We ran HSEsol on In15GaTe8Se16 (Cm) and found that its calculated band gap in the presence of spin-orbit coupling is 2.02 eV, its D_calc is 5.02 g/cm^3 and its E_compound − E_competing phases is 3 meV per atom.
We ran r2SCAN meta-GGA on V_O⁰ in Ca₂Hf₃O₈ (C2/m, no. 12) (O-rich) and found that its formation energy E_f is 7.0 eV.
We ran derived from HSE06, and from the study of doping limits (r²SCAN, against HSE06's band edges) on CaZn₂Sb₂ (P3̄m1, no. 164) and found that its separation of the n-type and p-type Fermi-level pinning energies is 1.24 eV.
We ran r2SCAN meta-GGA on InAlN₂ (P3m1, no. 156) and found that its modulus of elasticity in shear is 81 GPa and its elastic modulus (E) is 210 GPa.
We ran r²SCAN+rVV10 on Tl₂SbAsO₆ (R3, no. 146) and found that its calculated bandgap is 2.7 eV.
When Fe₅B₆ (Cmmm, no. 65) is calculated with r²SCAN+rVV10, the V/N is 8 Å^3/atom.
We ran r2SCAN meta-GGA on YZr2N3 (P-3m1) and found that its heat of formation is -2.0 eV per atom.
When Sn3SiO8 (P3221) is calculated with r2SCAN meta-GGA, the heat of formation is -1.8 eV per atom.
When YHf₃N (Pm3̄m, no. 221) is calculated with r2SCAN meta-GGA, the heat of formation is -0.6 eV per atom.
When Ti₄ON (I4₁md, no. 109) is calculated with r2SCAN meta-GGA, the D_calc is 5.01 g/cm^3, the E_compound − E_competing phases is 23 meV per atom, the E_coh per atom is 6.09 eV per atom and the total DOS at the Fermi energy is 0.44 per eV per atom.
We ran the study of adsorption in HSE06 (starting from r²SCAN's structures) on BaPtAs₂(010) (Cmcm, no. 63) and found that its HSE06 adsorption energy of H is -0.57 eV, its HSE06 adsorption energy of S is -1.614 eV and its difference in adsorption energies (H minus S) at the HSE06 level is 1.04 eV.
We ran r2SCAN meta-GGA on the (001) surface of MgCdS2 (P-4m2) and found that its surface energy γ is 0.7 J/m^2.